wurtzite AlN in P63mc, Ga on Al's site next to Zn on Al's site, charge 0, spin 1/2, about Cs symmetry, nucleus: Al with 4 N at 1.87 to 1.90 Å, 1.9 Å from the atom with the most spin, mean of 2 alike; r²SCAN on HSE06 geometries (remark: the isotropic part lacks core polarization); ²⁷Al isotropic hyperfine coupling constant: -21.1 MHz; b(²⁷Al) = (A<sub>∥</sub> − A<sub>iso</sub>)/2: 0.75 MHz
theta-alumina in C2/m, Al vacancy next to a substitutional Hf impurity at the Al site (V<sub>Al</sub>–Hf<sub>Al</sub>), charge 0, spin 1, on the Al site with 4 O at a mean 1.77 Å and the Al site with 4 O at a mean 1.77 Å, about Cs symmetry, nucleus: Al with 6 O at 1.86 to 2.02 Å, 1.89 Å from the atom with the most spin, mean of 2 alike; r²SCAN on HSE06 geometries (remark: the ground state is unsure; the isotropic part lacks core polarization); ²⁷Al isotropic hyperfine coupling constant: -11.0 MHz; b(²⁷Al) = (A<sub>∥</sub> − A<sub>iso</sub>)/2: 0.47 MHz